Computed values

compound & symmetry & case & experiment & method & remark & result \\
\hline
K2BiSbO6 & R3 & - & - & LDA & doubtful & hole effective mass (harmonic mean over directions) 4.616 m0 \\
TaSnS2Se2 & Pm & sheet, 2 layers & - & rev-vdW-DF2 & - & electronic density of states near the Fermi level (within about 0.2 eV) 0.392 states/eV per atom \\
InGaTe$_2$ & P6$_3$mc, No. 186 & atomically thin sheet, thickness 1 layer & - & HSE06@PBE & doubtful & E$_{vac}$ − E$_{CBM}$ 3.64 eV \\
Nb$_2$W$_4$Mo & Fmm2, No. 42 & - & - & PBE & - & average volume per atom 16.6 Å3/atom \\
InGaNAs(11-20) & P3m1, No. 156 & 3.7 Å slab & - & PBE & - & theoretical band-gap energy 1.29 eV \\
vacancy-ordered double perovskite K2PtBr6 & Fm-3m & - & - & HSE06 & - & theoretical largest energy gap near the Fermi level 1.875 eV; theoretical highest occupied to lowest unoccupied eigenvalue gap 1.875 eV \\
HfZrS$_6$ & Pm, No. 6 & atomically thin sheet, thickness 1 layer & - & PW91 & doubtful & E$_{vac}$ − E$_{CBM}$ 4.98 eV \\
AsP & - & film with its surfaces parallel to the (11-20) planes, t ≈ 9 Å, outermost As atoms replaced with Si & - & PBE & - & work function Φ 5.10 eV \\
TiCrCl$_6$ & C2, No. 5 & - & - & rev-vdW-DF2 & - & formation energy -1.51 eV/atom \\
2H-MoS$_2$ & P6$_3$/mmc, No. 194 & - & - & HSE06 & - & theoretical largest energy gap near the Fermi level 1.511 eV; theoretical highest occupied to lowest unoccupied eigenvalue gap 1.511 eV \\
Si$_4$GeC$_3$ & P-43m, No. 215 & - & - & r2SCAN & - & ρ 3.626 g/cm3; mean nearest-neighbour distance 1.995 Å; a-axis length 4.660 Å; average distance from Ge to its 4 nearest neighbors 2.193 Å; average distance from C to its 4 nearest neighbors 1.967 Å \\
SnSi2O6 & C2/c & (001) surface, 10.2 Å film & - & LDA & - & E$_{vac}$ − E$_{CBM}$ 6.21 eV \\
Pb$_2$TeS & P4/mmm, No. 123 & Sb$_{\mathrm{Te}}$, substitution level 1/8 & - & PBEsol & - & a-axis length 4.380 Å; c-axis lattice parameter 6.190 Å; ⟨d⟩ from the doped site to its 6 NNs 3.059 Å; lattice volume change on a per-atom basis -0.737 % \\
stishovite (SiO2) & P42/mnm & (100) surface, 12.6 Å film & SiO2 (amorphous): electron affinity 0.9 eV (300 K, approximate) & r2SCAN & - & E$_{vac}$ − E$_{CBM}$ 3.44 eV \\
Mg$_2$SnS$_3$(010) & Immm, No. 71 & 8.2 Å slab & - & HSE06 & - & E$_{vac}$ − E$_{CBM}$ 3.08 eV \\
TaNbO$_5$ & P2/m, No. 10 & H$_{\mathrm{O}}$ (site 2 of 6), substitution level 1/20 & - & r2SCANh & - & theoretical largest energy gap near the Fermi level 3.311 eV; theoretical highest occupied to lowest unoccupied eigenvalue gap 0.799 eV; net spin magnetic moment per cell 1 Bohr magnetons; largest local magnetic moment (spin contribution) 0.131 Bohr magnetons \\
PtAg$_3$(111) & Pm-3m, No. 221 & 9.3 Å slab & - & PBEsol & - & mean nearest-neighbour distance 2.796 Å; height difference between the highest and lowest nuclei in the film 6.991 Å; shortest interatomic distance 2.766 Å \\
WSeS & C2/m & sheet, 3 layers & - & r2SCAN+D3(BJ) & - & ionisation energy 5.16 eV \\
RhCo & P-6m2 & - & - & PET-OMat-S (machine-learned potential) & - & bulk modulus 140 GPa \\
WZ GaAs(10-10) & - & 10.4 Å slab & GaAs (F-43m): surface energy 0.76 J/m² (single crystal, (110) face, double cantilever beam) & PET-OMAD-S (machine-learned potential) & - & specific surface energy 0.57 J/m2 \\
Si3N4 & - & (0001) film, about 7 Å thick, with Sb for the outermost N & - & r2SCAN & - & ionisation energy 5.44 eV \\
9R Li & R-3m, No. 166 & - & - & rSCAN & - & electronic density of states near the Fermi level (within about 0.4 eV) 0.432 states/eV per atom \\
NbSSe & - & Bi substituting for Se in a sheet, 1 in 12 & - & PBE & doubtful & work function Φ 5.28 eV \\
SnSb$_2$Te$_4$ & R-3m, No. 166 & atomically thin sheet, thickness 1 layer & - & LDA & - & E$_{vac}$ − E$_{CBM}$ 4.55 eV \\
TiFeB$_2$(100) & Pmn2$_1$, No. 31 & 9.1 Å slab & - & PBE & not the ground state & specific surface energy 3.04 J/m2 \\
Co$_2$NiRuSi$_8$ & Fmmm, No. 69 & - & - & LDA & - & electronic density of states near the Fermi level (within about 0.4 eV) 0.355 states/eV per atom \\
MnNiAlSi & F-43m, No. 216 & - & - & PBE & - & Debye temperature Θ$_D$ from the average sound velocity 557.2 K \\
Fe$_2$Ni(10-10) & P-3m1, No. 164 & 7.0 Å slab & - & PBEsol & doubtful: it includes the strain energy of another functional's geometry & specific surface energy 2.17 J/m2 \\
SnTe2 & Pa-3 & (001) surface, 3.7 Å film & - & PET-OMAD-S (machine-learned potential) & - & specific surface energy 0.30 J/m2 \\
MnRuAs & P-62m & - & - & PBE+rVV10L & - & theoretical band-gap energy 0.00 eV \\
Ti$_2$CN(010) & Pmmn, No. 59 & 4.2 Å slab & - & PBEsol & - & work function Φ 3.19 eV \\
TlIn(11-20) & R-3m, No. 166 & 7.0 Å slab & - & revPBE & - & work function Φ 3.28 eV \\